Crystal  Space group  Case  Method  Remark  Result
Al₄MgSr  P6/mmm  +2% uniaxial strain along [11-20], other dimensions held  vdW-DF-cx  doubtful: the k-mesh, or the interpolation on it, may be too coarse  strain energy 2.008 meV per atom; stress along the uniaxial loading direction (positive for tension) 1.667 GPa
Mg7S2Se3Te2  R3m  +2% biaxial strain in the (0001) plane  MACE-MPA-0 (machine-learned potential)  -  strain energy 5.689 meV per atom; mean in-plane normal stress in the tension-positive convention 1.603 GPa
LuBa₂PO₆  Fm3̄m  +1.6% biaxial strain in the (001) plane  optPBE-vdW  -  strain energy 5.317 meV per atom; mean in-plane normal stress in the tension-positive convention 4.241 GPa
ordered Si₀.₅Ge₀.₅  R3̄m  -1.5% biaxial strain in the (0001) plane  r2SCAN  -  strain energy 6.727 meV per atom; mean in-plane normal stress in the tension-positive convention -3.312 GPa
CdCa₄Ba  P4/mmm  +3% biaxial strain in the (001) plane  PBEsol  doubtful  strain energy 5.255 meV per atom
ordered In₀.₂₅Ga₀.₇₅Te₀.₅Se₀.₅  R3m  -0.5% biaxial strain in the (0001) plane  rVV10  -  strain energy 0.358 meV per atom; mean in-plane normal stress in the tension-positive convention -0.390 GPa
Cs5F4Cl  C2/m  +2.25% shear strain between [100] and [010]  r2SCAN  -  strain energy 0.689 meV per atom; shearing stress (τ) 0.327 GPa
zinc-blende ZnS  F-43m  -1% uniaxial strain along [001]  Stillinger-Weber (force field)  -  strain energy 0.328 meV per atom; stress along the uniaxial loading direction (positive for tension) -0.533 GPa
Cu₂SiS₃  Cmc2₁  +2.25% biaxial strain in the (010) plane, other dimensions held  PET-OMat-S (machine-learned potential)  -  strain energy 9.878 meV per atom; mean in-plane normal stress in the tension-positive convention 3.752 GPa
Al₂BiLaO₆  R3  +3% biaxial strain in the (0001) plane  MACE-MPA-0 (machine-learned potential)  -  strain energy 23.69 meV per atom; mean in-plane normal stress in the tension-positive convention 10.63 GPa
ordered ZnSe₀.₂₅S₀.₅Te₀.₂₅  I4̄  +1% biaxial strain in the (100) plane  PET-MAD-S 1.6 (machine-learned potential)  -  strain energy 1.264 meV per atom; mean in-plane normal stress in the tension-positive convention 0.840 GPa
Sc3GaAlN5  R3m  -3% uniaxial strain along [0001]  PET-OMat-S (machine-learned potential)  -  strain energy 9.586 meV per atom; stress along the uniaxial loading direction (positive for tension) -7.383 GPa
gamma-CuTi  P4/nmm  +2.4% biaxial strain in the (100) plane  EAM (force field)  -  strain energy 2.841 meV per atom; mean in-plane normal stress in the tension-positive convention 1.450 GPa
alpha-GaAgO₂  -  -1.5% uniaxial strain along [1-100]  PET-OMAD-S+D3(BJ) (machine-learned potential)  -  strain energy 1.786 meV per atom; stress along the uniaxial loading direction (positive for tension) -3.238 GPa
HgAg₂GeS₄  I4̄2m  -1% biaxial strain in the (001) plane  PBEsol  -  strain energy 0.745 meV per atom; mean in-plane normal stress in the tension-positive convention -0.537 GPa
Sc2ZnSnO6  R3  -1% uniaxial strain along [0001]  rigid-ion Morse (force field)  -  strain energy 0.761 meV per atom; stress along the uniaxial loading direction (positive for tension) -2.123 GPa